According to DFT-r2SCAN, K2CO3 (P21/c) has a DOS effective mass md* of the conduction band of 0.62 m_0, a Nc at room temperature of 1.2e+19 per cm³, an energy separation to the next conduction band of 1.03 eV, an effective mass of a hole (m*h) of 7.6 m_0, a valence-band density-of-states effective mass of 13 m_0 and a valence band effective density of states Nv at room temperature of 1.1e+21 per cm³.
At the DFT-r2SCAN level, triclinic K2CdCr2O8·2H2O (P-1, No. 2) shows a DOS effective mass md* of the conduction band of 6.4 m_0, a Nc at room temperature of 4e+20 per cm³, an energy separation to the next conduction band of 0.07 eV, an effective mass of a hole (m*h) of 3.7 m_0, a valence-band density-of-states effective mass of 3.3 m_0 and a valence band effective density of states Nv at room temperature of 1.5e+20 per cm³.